When Cs2Ag3TeBr3 (P21) (temperature: 800) is calculated with PET-MAD corrected by r2SCAN+rVV10, by heating in classical dynamics, the temperature of its mean structure's first change of symmetry in dynamics under a potential corrected by DFT is 325 K.